WVS2Se2 (P3m1) | PBE+D3(BJ) | magnetization M 0.14 μB per atom
cubic TiSrLiH6 (No. 216), -3% uniaxial deformation along [111] | DFT (r2SCAN) | magnetization M 0.11 μB per atom
hexagonal RuBC (No. 187) | DFT (r2SCAN) | magnetization M 0.48 μB per atom
tetragonal Al2CoIr (No. 123), +2.4% uniaxial deformation along [001] | DFT (PBEsol) | magnetization M 0.04 μB per atom
tetragonal Co3Fe9O16 (No. 115) | PBE+U | magnetization M 0.96 μB per atom
tetragonal AlNiCo (No. 107), +1.5% uniaxial deformation along [110] | DFT (PBE) | magnetization M 0.39 μB per atom
orthorhombic FeCrAs2 (No. 26) | DFT (PBE) | magnetization M 0.55 μB per atom
tetragonal ordered MnGa0.5Al0.5Ge (No. 99), (110)-plane biaxial strain: -0.8% | DFT (PBEsol) | magnetization M 0.56 μB per atom
trigonal CuCo (No. 156), (0001)-plane biaxial strain: +0.75% | optB88-vdW | magnetization M 0.77 μB per atom
orthorhombic TlCoCsF6 (No. 74) | PBE+U | magnetization M 0.00 μB per atom
cubic AlNiFeAg (No. 216) | DFT-LDA | magnetization M 0.75 μB per atom
Li2CoGeO4 (P2/m), -1% uniaxial strain along [010] | DFT (PBE) | magnetization M 0.38 μB per atom